Calculated properties

Calculations on trigonal MgTi₂CdC [P3m1] with DFT-PBEsol yield an electron-phonon resistivity at 300 K of 15 uOhm cm.

Calculations on hexagonal HoScB₄ [P6/mmm] with DFT-r2SCAN yield an electron-phonon resistivity at 300 K of 12 uOhm cm.

Calculations on orthorhombic YGaH [Cmcm] with DFT-PBEsol yield an electron-phonon resistivity at 300 K of 23 uOhm cm.

Calculations on hexagonal SrPdP [P-6m2] with DFT-PBEsol yield an electron-phonon resistivity at 300 K of 22 uOhm cm.

Calculations on ScTi2N3 [P-3m1] with DFT-r2SCAN yield an electron-phonon resistivity at 300 K of 27 uOhm cm.

Calculations on cubic Li₂PdSn [F-43m] with DFT-r2SCAN yield an electron-phonon resistivity at 300 K of 8 uOhm cm.

Calculations on orthorhombic Pd₂Hg [Immm] with DFT-PBEsol yield an electron-phonon resistivity at 300 K of 3 uOhm cm.

Calculations on rhombohedral Zr₂CTe₂ [R-3m] with DFT-r2SCAN yield an electron-phonon resistivity at 300 K of 107 uOhm cm.

With DFT-PBEsol, we obtain for tetragonal Nb₃Au₂ [I4/mmm] an electron-phonon resistivity at 300 K of 25 uOhm cm.

Calculations on Lu2IrPd [Fm-3m] with DFT-PBEsol yield an electron-phonon resistivity at 300 K of 6 uOhm cm.

Calculations on tetragonal SrPdH [P4/mmm] with DFT-PBEsol yield an electron-phonon resistivity at 300 K of 9 uOhm cm.

Calculations on tetragonal CuAu₂ [I4/mmm] with DFT-PBEsol yield an electron-phonon resistivity at 300 K of 3 uOhm cm.

With DFT-r2SCAN, we obtain for rhombohedral Lu₂PS [R-3m] an electron-phonon resistivity at 300 K of 14 uOhm cm.

Calculations on tetragonal Th₄AlSn [I422] with DFT-r2SCAN yield an electron-phonon resistivity at 300 K of 39 uOhm cm.

With DFT-r2SCAN, we obtain for rhombohedral Sc₂ON [R-3m] an electron-phonon resistivity at 300 K of 11 uOhm cm.

With DFT-r2SCAN, we obtain for ZrCu2P2 [P-3m1] an electron-phonon resistivity at 300 K of 23 uOhm cm.

With DFT-PBEsol, we obtain for Zr2TaC3 [P-3m1] an electron-phonon resistivity at 300 K of 18 uOhm cm.

Calculations on rhombohedral Mg₂Ti₂C [R-3m] with DFT-PBEsol yield an electron-phonon resistivity at 300 K of 28 uOhm cm.

With DFT-PBEsol, we obtain for cubic MoTc₂Si [Fm-3m] an electron-phonon resistivity at 300 K of 31 uOhm cm.

With DFT-PBEsol, we obtain for rhombohedral Hf₃N [R-3c] an electron-phonon resistivity at 300 K of 58 uOhm cm.

Calculations on rhombohedral Th₂PPo [R-3m] with DFT-PBEsol yield an electron-phonon resistivity at 300 K of 27 uOhm cm.

With DFT-PBEsol, we obtain for orthorhombic NaIn₂ [Cmcm] an electron-phonon resistivity at 300 K of 31 uOhm cm.

Calculations on tetragonal K₂AcNb₃O₉ [P4/mmm] with DFT-r2SCAN yield an electron-phonon resistivity at 300 K of 35 uOhm cm.

Calculations on orthorhombic ZrTa₂Tc₂Os [Pmma] with DFT-r2SCAN yield an electron-phonon resistivity at 300 K of 5 uOhm cm.

With DFT-PBEsol, we obtain for trigonal NiCuAl₃ [P3m1] an electron-phonon resistivity at 300 K of 5 uOhm cm.

With DFT-r2SCAN, we obtain for tetragonal TiNb₂Au₂ [I4mm] an electron-phonon resistivity at 300 K of 36 uOhm cm.

Calculations on tetragonal KTi₂Bi₂H [P4/mmm] with DFT-PBEsol yield an electron-phonon resistivity at 300 K of 23 uOhm cm.

With DFT-r2SCAN, we obtain for trigonal NaSrAg₂As₂ [P-3m1] an electron-phonon resistivity at 300 K of 24 uOhm cm.

With DFT-r2SCAN, we obtain for cubic ScMgIrPt [F-43m] an electron-phonon resistivity at 300 K of 8 uOhm cm.

With DFT-PBEsol, we obtain for hexagonal NbAu₂ [P6/mmm] an electron-phonon resistivity at 300 K of 15 uOhm cm.

With DFT-r2SCAN, we obtain for SrPdSb [P63/mmc] an electron-phonon resistivity at 300 K of 32 uOhm cm.

With DFT-r2SCAN, we obtain for hexagonal CeNiAl [P-62m] an electron-phonon resistivity at 300 K of 77 uOhm cm.